Computed values

When tetragonal Cd1 Hf1 [P4/nmm] (cell parameters taken from HfAg) is calculated with PBEsol, the density of electronic states g(E) within roughly 0.2 eV on either side of the Fermi level is 0.700 states/eV per atom, the avg. Fermi velocity vF is 3.972 10⁵ m/s, the elastic stiffness constant C11 is 130.2 GPa, the elastic stiffness constant C12 is 173.8 GPa, the elastic stiffness constant C13 is 173.2 GPa and the elastic stiffness constant C33 is 114.8 GPa.
We ran r2SCAN on rhombohedral Al3 Rh4 Sc1 [R-3m] and found that its density of electronic states g(E) within roughly 0.2 eV on either side of the Fermi level is 0.244 states/eV per atom, its G_VRH is 100.0 GPa, its VRH-averaged elastic modulus E is 256.1 GPa, its elastic stiffness constant C11 is 328.4 GPa, its elastic stiffness constant C12 is 127.1 GPa and its elastic stiffness constant C13 is 128.7 GPa.
When trigonal Al2 C2 Cr1 Zr3 [P3m1] is calculated with rSCAN, the density of electronic states g(E) within roughly 0.2 eV on either side of the Fermi level is 0.342 states/eV per atom, the spin polarization near the Fermi level is 13.92 % and the maximum site-projected spin moment is 2.403 μ_B.
When hexagonal Ag2 Nb1 [P6/mmm] is calculated with TPSS, the density of electronic states g(E) within roughly 0.2 eV on either side of the Fermi level is 0.299 states/eV per atom and the avg. Fermi velocity vF is 5.408 10⁵ m/s.
When trigonal C1 Zr2 [P-3m1] is calculated with PBEsol+SOC, the density of electronic states g(E) within roughly 0.2 eV on either side of the Fermi level is 0.717 states/eV per atom and the avg. Fermi velocity vF is 2.832 10⁵ m/s.
When trigonal Na1 Ru1 S2 [P-3m1] is calculated with r²SCAN-L, the density of electronic states g(E) within roughly 0.2 eV on either side of the Fermi level is 1.143 states/eV per atom and the avg. Fermi velocity vF is 1.743 10⁵ m/s.
We ran PBEsol on tetragonal Pd6 Sc1 Ti1 [P4/mmm] (+2% (001) biaxial strain, out-of-plane dimension fixed) (remark: doubtful) and found that its density of electronic states g(E) within roughly 0.2 eV on either side of the Fermi level is 0.535 states/eV per atom.
We ran rSCAN on monoclinic Au3 Cu2 La2 [C2/m] and found that its density of electronic states g(E) within roughly 0.2 eV on either side of the Fermi level is 0.555 states/eV per atom.